DFT results

[AM05] Ag1 Ge1 Rh1 S4 (Imma), neutral Ge vacancy, 28-atom simulation cell, with respect to the elemental phases (remark: doubtful: it includes the strain energy of another functional's geometry): defect formation enthalpy ΔHf = 4.21 eV
[r2SCANh] Cd5 S2 Se4 Zn1 (Cm): theoretical widest band gap in the vicinity of the Fermi level = 1.870 eV, theoretical occupied-unoccupied gap = 1.870 eV